Simulation summary

Ca2SbI (space group R-3m), interstitial H
functional: r2SCAN, against HSE06's band edges
E<sub>C</sub> − E<sub>D</sub>: 0.97 eV
acceptor ionization energy ΔE<sub>A</sub> from the valence band edge: 0.85 eV
depth of the defect's deepest level from the nearer band edge: 0.85 eV

NaO<sub>2</sub>RbZn (space group C2/c), H in an interstitial position
functional: r2SCAN, against HSE06's band edges
E<sub>C</sub> − E<sub>D</sub>: 0.48 eV
acceptor ionization energy ΔE<sub>A</sub> from the valence band edge: 2.95 eV
depth of the defect's deepest level from the nearer band edge: 0.48 eV

Al<sub>2</sub>S<sub>2</sub>Te (space group I4<sub>1</sub>md), Zn substituting for Al
functional: r2SCAN+rVV10, against HSE06's band edges
E<sub>C</sub> − E<sub>D</sub>: 3.52 eV
acceptor ionization energy ΔE<sub>A</sub> from the valence band edge: 0.87 eV
depth of the defect's deepest level from the nearer band edge: 0.87 eV

BiIMg<sub>2</sub> (space group I-42d), H in an interstitial position
functional: r2SCAN, against HSE06's band edges
E<sub>C</sub> − E<sub>D</sub>: 0.73 eV
acceptor ionization energy ΔE<sub>A</sub> from the valence band edge: 0.94 eV
depth of the defect's deepest level from the nearer band edge: 0.73 eV

HgO<sub>8</sub>PtV<sub>2</sub> (space group C2/m), N substituting for O
functional: r2SCAN, against HSE06's band edges
E<sub>C</sub> − E<sub>D</sub>: 3.03 eV
acceptor ionization energy ΔE<sub>A</sub> from the valence band edge: 1.78 eV
depth of the defect's deepest level from the nearer band edge: 1.57 eV

CuLi<sub>3</sub>Te<sub>2</sub> (space group Ibam), H in an interstitial position
functional: r2SCAN, against HSE06's band edges
E<sub>C</sub> − E<sub>D</sub>: 1.94 eV
acceptor ionization energy ΔE<sub>A</sub> from the valence band edge: 0.68 eV
depth of the defect's deepest level from the nearer band edge: 0.68 eV

LiMgN (space group Pnma), C substituting for N
functional: r2SCAN, against HSE06's band edges
E<sub>C</sub> − E<sub>D</sub>: 2.66 eV
height of the impurity acceptor level above the valence-band edge: 1.66 eV
depth of the defect's deepest level from the nearer band edge: 1.66 eV

As<sub>2</sub>P<sub>12</sub>SnZn (space group Pnma), H in an interstitial position
functional: r2SCAN, against HSE06's band edges
E<sub>C</sub> − E<sub>D</sub>: 0.75 eV
acceptor ionization energy ΔE<sub>A</sub> from the valence band edge: 0.88 eV
depth of the defect's deepest level from the nearer band edge: 0.75 eV

Ag<sub>2</sub>S<sub>3</sub>Te (space group Cc), H in an interstitial position
functional: r2SCAN, against HSE06's band edges
E<sub>C</sub> − E<sub>D</sub>: 0.88 eV
interstitial hydrogen acceptor energy E<sub>A</sub> − E<sub>V</sub>: 1.78 eV
depth of the defect's deepest level from the nearer band edge: 0.88 eV

Ag<sub>2</sub>Se<sub>3</sub>Si (space group P1), H in an interstitial position
functional: r2SCAN+rVV10, against HSE06's band edges
E<sub>C</sub> − E<sub>D</sub>: 1.17 eV
interstitial hydrogen acceptor energy E<sub>A</sub> − E<sub>V</sub>: 0.89 eV
depth of the defect's deepest level from the nearer band edge: 0.89 eV

NaSbSr (space group P4/nmm), H in an interstitial position
functional: r2SCAN, against HSE06's band edges
E<sub>C</sub> − E<sub>D</sub>: 1.16 eV
interstitial hydrogen acceptor energy E<sub>A</sub> − E<sub>V</sub>: 0.40 eV
depth of the defect's deepest level from the nearer band edge: 0.40 eV

orthorhombic CsPbBr3 (space group Pnma), interstitial H
functional: r2SCAN+rVV10, against HSE06's band edges
E<sub>C</sub> − E<sub>D</sub>: 1.38 eV
interstitial hydrogen acceptor energy E<sub>A</sub> − E<sub>V</sub>: 1.27 eV
depth of the defect's deepest level from the nearer band edge: 1.27 eV

S<sub>2</sub>Sr (space group C2/c), H in an interstitial position
functional: r2SCAN, against HSE06's band edges
E<sub>C</sub> − E<sub>D</sub>: 1.26 eV
interstitial hydrogen acceptor energy E<sub>A</sub> − E<sub>V</sub>: 1.24 eV
depth of the defect's deepest level from the nearer band edge: 1.24 eV

BeCd<sub>2</sub>Te<sub>3</sub> (space group Imm2), H in an interstitial position
functional: r2SCAN, against HSE06's band edges
E<sub>C</sub> − E<sub>D</sub>: 1.16 eV
interstitial hydrogen acceptor energy E<sub>A</sub> − E<sub>V</sub>: 0.90 eV
depth of the defect's deepest level from the nearer band edge: 0.90 eV

BeZr6I12 (space group R-3), interstitial H
functional: r2SCAN+rVV10, against HSE06's band edges
E<sub>C</sub> − E<sub>D</sub>: 0.48 eV
interstitial hydrogen acceptor energy E<sub>A</sub> − E<sub>V</sub>: 1.40 eV
depth of the defect's deepest level from the nearer band edge: 0.48 eV

PbGeS3 (space group P21/c), P on S's site
functional: r2SCAN+rVV10, against HSE06's band edges
E<sub>C</sub> − E<sub>D</sub>: 2.70 eV
height of the impurity acceptor level above the valence-band edge: 0.86 eV
depth of the defect's deepest level from the nearer band edge: 0.86 eV